Simulation summary

Within rMS-RPBEl, Y2S (space group P6_3mc) is found to have a near-Fermi-level density of states (DOS, window half-width ≈ 0.2 eV) of 0.829 states/eV per atom. Within HSE06, TiCoAl (space group I4mm) (-1.5% uniaxial strain along [001], other dimensions held) is found to have a calculated band-gap energy of 0.0 eV. Sc3Se2S (space group Immm) (+1% uniaxial strain along [001]) was studied in BLYP, where its calculated band-gap energy equals 0.0 eV. Ca2La2Ru (space group P4/mmm) was studied in r2SCAN, where its calculated band-gap energy equals 0.0 eV. BaBi2ZrO6 (space group R-3) was studied in MACE-MPA-0 (machine-learned potential), where its elastic constant C44 equals 29.45 GPa, its VRH Poisson's ratio equals 0.293, its longitudinal sound velocity vl (polycrystalline) equals 3.809 km/s, its transverse wave speed cT in a polycrystalline solid equals 2.061 km/s and its Debye temperature from elastic constants equals 260.6 K. Y6In3PN2 (space group C2/m) was studied in r2SCAN, where its near-Fermi-level density of states (DOS, window half-width ≈ 0.4 eV) equals 0.420 states/eV per atom. BaZnSi (space group P-6m2) was studied in HSE12 (remark: without LO-TO splitting), where its highest optical phonon frequency at Γ equals 265 cm⁻¹. zinc hexafluorostannate (space group R-3) (+3% biaxial strain in the (0001) plane) was studied in r2SCAN, where its lowest zone-center optical phonon frequency (negative if imaginary) equals 103.2 cm⁻¹, its ⟨ε∞⟩ equals 2.207, its mean long-wavelength refractive index equals 1.485 and its birefringence n∥ − n⊥ relative to the optic axis equals 0.005. CaAgAuIn (space group F-43m) was studied in r²SCAN+D3(BJ)-ATM, where its near-Fermi-level density of states (DOS, window half-width ≈ 0.4 eV) equals 0.372 states/eV per atom and its CaAg2In–CaAu2In mixing energy (Fm-3m endmembers as reference) equals -9.968 meV/atom. Within r²SCAN+rVV10, zinc tin trioxide (space group R32) is found to have a V/N of 11 A^3/atom. Mg3La2Cu (space group Pmm2) was studied in rSCAN, where its near-Fermi-level density of states (DOS, window half-width ≈ 0.4 eV) equals 0.801 states/eV per atom. Sr3Ga3Ge2SbO14 (space group P321) (-1.5% biaxial strain in the (0001) plane) was studied in PBEsol+D3(BJ), where its calculated minimum direct band gap equals 3.383 eV. VFeCoGa (space group F-43m) (+1.6% biaxial strain in the (001) plane) was studied in N12 (remark: without LO-TO splitting), where its highest optical phonon frequency at Γ equals 254 cm⁻¹. Within HSE06, PdPt (space group R-3m) is found to have a formation energy from the elements of 0.0 eV atom⁻¹. Within r²SCAN+D3(BJ), In2GaAlAs3P (space group Cm) is found to have a V/N of 24 A^3/atom. KGaTe2 (space group I4/mcm) was studied in PBEsol, where its Debye temperature from elastic constants equals 170.0 K. Mg3Al2O6 (space group R3m) was studied in MACE-MPA-0+D3(BJ) (machine-learned potential), where its V/N equals 11 A^3/atom. RbNa2TaSe4 (space group I-42m) was studied in r2SCAN, where its electron effective mass equals 1.04 mₑ. Within MACE-MPA-0 (machine-learned potential), VCrNi8 (space group P4/m) is found to have a G_Hill of 92.77 GPa, a Young's modulus E in the Hill approximation of 241.7 GPa, an elastic constant C11 of 304.0 GPa, an elastic constant C12 of 139.8 GPa, an elastic constant C13 of 168.7 GPa and an elastic constant C33 of 276.5 GPa. V3N2 (space group R-3c) was studied in r2SCAN, where its formation energy from the elements equals -1.2 eV atom⁻¹. KBa2InBr6 (space group R3) was studied in r²SCAN+SOC, where its electron effective mass equals 1.30 mₑ. Within r²SCAN0, Cd5ZnSe2Te4 (space group P3m1) is found to have a V/N of 32 A^3/atom. Within r2SCAN, PdCu4 (space group I4/m) (+2.25% uniaxial strain along [001], other dimensions held) (remark: without LO-TO splitting) is found to have a highest optical phonon frequency at Γ of 216 cm⁻¹. Within r2SCAN, Sc5SbP4 (space group Immm) is found to have a lowest zone-center optical phonon frequency (negative if imaginary) of 85.21 cm⁻¹.